Crystal  Symmetry  Case  Functional  Result
NbW5Mo  Fmm2  +0.75% biaxial strain in the (001) plane  DFT-r2SCAN  cell parameter a 3.202 angstrom; lattice constant b 4.532 angstrom; unit cell dimension c 31.36 angstrom; calculated density 16.17 g/cm^3; average nearest-neighbor distance 2.734 angstrom; min. W–1NN distance 2.724 angstrom
TaNb5P6  #38  (100) plane strained biaxially by -3%  DFT-r2SCAN  cell parameter a 6.787 angstrom; lattice constant b 3.228 angstrom; unit cell dimension c 16.80 angstrom; calculated density 7.502 g/cm^3; average nearest-neighbor distance 2.520 angstrom; min. Nb–1NN distance 2.521 angstrom